Simulation summary

| crystal | space group | functional | remark | top zone-centre optical mode [cm^-1] |
|---|---|---|---|---|
| VPt8 | I4/mmm, no. 139 | PET-OMat-S (machine-learned potential) | without LO-TO splitting | 182 |
| NbCr | Pm-3m, no. 221 | DFT-PBEsol | without LO-TO splitting | 280 |
| Ti5TaCo6 | Cmmm | DFT-PBEsol | without LO-TO splitting | 308 |
| TaRhCuGa | F-43m, no. 216 | DFT-PBEsol | without LO-TO splitting | 188 |
| PdCuBr6 | C2/m, no. 12 | rVV10 | without LO-TO splitting | 235 |
| Pt5Al | C2/m, no. 12 | DFT-PBEsol | without LO-TO splitting | 292 |
| Ca8PN4 | F-43m, no. 216 | DFT-PBEsol | without LO-TO splitting | 473 |
| Ta3MoSi2 | Fmm2, no. 42 | DFT-PBEsol | without LO-TO splitting | 444 |
| SrPd5Bi2 | Immm | MACE-MPA-0 (machine-learned potential) | without LO-TO splitting | 163 |
| BaSn2Te3 | P-3m1 | DFT-PBEsol | without LO-TO splitting | 133 |
| Ni6SnTeSe | I4mm | MACE-MPA-0 (machine-learned potential) | without LO-TO splitting | 236 |
| SrAu2Cu | R-3m, no. 166 | DFT-PBEsol | without LO-TO splitting | 189 |
| Ti3W2Zn | P4/mmm | PET-OMat-S (machine-learned potential) | without LO-TO splitting | 271 |
| Pd3AuBi2Sb6 | R-3, no. 148 | DFT-PBEsol | without LO-TO splitting | 188 |
| NiCu5Al6 | Cmmm, no. 65 | DFT-PBEsol | without LO-TO splitting | 360 |
| Ag2GeS2Te | Imm2 | SevenNet-0 (machine-learned potential) | without LO-TO splitting | 348 |
| Ru2CoAl3 | P4/nmm, no. 129 | DFT-PBEsol | without LO-TO splitting | 375 |
| LiCaCoH6 | F-43m, no. 216 | DFT-PBEsol | without LO-TO splitting | 1896 |
| Ti6C5O | C2/m, no. 12 | DFT-PBEsol | without LO-TO splitting | 721 |
| Mg4Pd5Bi | P4/mmm, no. 123 | DFT-PBEsol | without LO-TO splitting | 323 |
| Ra2TlTaO6 | Fm-3m | DFT-PBEsol | without LO-TO splitting | 769 |
| ZrAuGa | Pnma, no. 62 | SevenNet-0 (machine-learned potential) | doubtful: it relaxed to a cell whose proportions differ from the given one's by over 8%; without LO-TO splitting | 213 |
| Rb2RhCo2S4 | Fmmm, no. 69 | PET-OMat-S (machine-learned potential) | without LO-TO splitting | 387 |
| Pb3Zn2S2Te3 | Cm, no. 8 | DFT-PBEsol | without LO-TO splitting | 321 |